{"formula": "InS3Sc", "sg": "Cmc2_1, orthorhombic", "case": "positive charge carriers (holes)", "xc": "HSE06+SOC", "Seebeck coefficient S at T = 900 K and doping concentration 1e+18 cm⁻³ [uV/K]": 621, "Seebeck coefficient S at T = 900 K and doping concentration 1e+19 cm⁻³ [uV/K]": 424, "Seebeck coefficient S at T = 900 K and doping concentration 1e+20 cm⁻³ [uV/K]": 233, "Seebeck coefficient S at T = 900 K and doping concentration 1e+21 cm⁻³ [uV/K]": 98}